[ωB97M-V/SMD//B3LYP-D4 with 12 explicit outer waters] [Ce(C10H12N2O8)(H2O)2]⁻(aq), dodecahedral, doublet, ligand bound by 2 amine N and 4 carboxyl O; ligand, in any protonation state: ethylenediaminetetraacetate: summed IAO partial charge of the outer waters = -0.46 e
[ωB97M-V/SMD//B3LYP-D4 with 12 explicit outer waters] aqueous [Sn(C6H5O7)(OH)2(H2O)]⁻, octahedral, singlet, ligand bound by 1 alcohol O and 2 carboxyl O, protonated at carboxyl O; ligand, in any protonation state: citrate: summed IAO partial charge of the outer waters = -0.24 e
[ωB97M-V/SMD//B3LYP-D4 with 12 explicit outer waters] aqueous-phase [In(CH2N5)2(OH)(H2O)3], octahedral, singlet, ligand bound by 2 ring N; ligand, in any protonation state: 5-aminotetrazolate: summed IAO partial charge of the outer waters = -0.12 e
[ωB97M-V/SMD//B3LYP-D4 with 12 explicit outer waters] aqueous [RuO2(C4H4O6)(H2O)], trigonal bipyramidal, triplet, ligand bound by 1 alcohol O and 1 carboxyl O, protonated at alcohol O and carboxyl O; ligand, in any protonation state: L-tartrate: summed IAO partial charge of the outer waters = 0.28 e